dicobalt carbide (Pnnm) was studied in HISS, where its average DOS within approximately ±0.4 eV of the Fermi level equals 0.463 states/eV per atom.
Within optB88-vdW, the point defect Pb(Al) in Ba2Al (I4/mmm) (1 out of 9) is found to have an average DOS within approximately ±0.4 eV of the Fermi level of 0.876 states/eV per atom.
A neutral Al-on-Ru antisite (site 1 of 2) in Ru2RhCo3Al6 (Pm) (36-atom cell) was studied in r2SCAN+rVV10, where its average DOS within approximately ±0.4 eV of the Fermi level equals 0.290 states/eV per atom.
Within DFT (LDA), the point defect Ga(Al) in WZnAl2 (I4/mmm) (1 out of 18) is found to have an average DOS within approximately ±0.4 eV of the Fermi level of 0.110 states/eV per atom.
A neutral O interstitial in Pt5In2 (Cccm) (28-atom cell) was studied in DFT-PBEsol, where its average DOS within approximately ±0.4 eV of the Fermi level equals 0.531 states/eV per atom.
Within DFT-PBEsol, the neutral point defect As(i) in SrPtCuAs2 (P4/nmm) (30-atom simulation cell) is found to have an average DOS within approximately ±0.4 eV of the Fermi level of 0.289 states/eV per atom.
Within DFT-PBEsol, the neutral point defect v(Au) (site 1 of 4) in MgAu8Ga2 (P-1) (33-atom simulation cell) is found to have an average DOS within approximately ±0.4 eV of the Fermi level of 0.262 states/eV per atom.
Within DFT (r2SCAN), the neutral point defect v(B) (site 1 of 2) in CaCr2B6 (Immm) (27-atom simulation cell) is found to have an average DOS within approximately ±0.4 eV of the Fermi level of 0.385 states/eV per atom.
Within r2SCAN+SOC, the neutral point defect Hf(Zr) (site 1 of 5) in HfZr5NbN7 (R3m) (42-atom simulation cell) is found to have an average DOS within approximately ±0.4 eV of the Fermi level of 0.323 states/eV per atom.
Within DFT (r2SCAN), the point defect Zn(Ni) in Pd4NiCuSn2 (Pmmm) (1 out of 4) is found to have an average DOS within approximately ±0.4 eV of the Fermi level of 0.432 states/eV per atom.
Mg4Ag4BiSb3 (I4mm) was studied in hybrid DFT (HSE06), where its average DOS within approximately ±0.4 eV of the Fermi level equals 0.127 states/eV per atom.
A neutral O interstitial in SrZn3Ga2 (P6/mmm) (36-atom cell) was studied in DFT (LDA), where its average DOS within approximately ±0.4 eV of the Fermi level equals 0.322 states/eV per atom.
Within DFT (r2SCAN), NaSr2Ta3O9 (P-3m1) is found to have an average DOS within approximately ±0.4 eV of the Fermi level of 0.192 states/eV per atom.
Within DFT-PBEsol, ZrNiPt7 (Fmm2) is found to have an average DOS within approximately ±0.4 eV of the Fermi level of 0.904 states/eV per atom, a spin polarization P close to the Fermi level of -7.67 %, a maximum local spin moment of 0.288 Bohr magnetons and a ΔE_mix vs. I4/mmm ZrPt8 and I4/mmm ZrNi8 of -20.49 meV atom⁻¹.
Within DFT-PBEsol, the neutral point defect v(Ta) in Hf3Ta2NbC6 (P-1) (24-atom simulation cell) is found to have an average DOS within approximately ±0.4 eV of the Fermi level of 0.262 states/eV per atom.
Within DFT-PBEsol, Ga substituting for Zn in LaPt2Zn2 (I4/mmm) (10% Ga) is found to have an average DOS within approximately ±0.4 eV of the Fermi level of 0.460 states/eV per atom.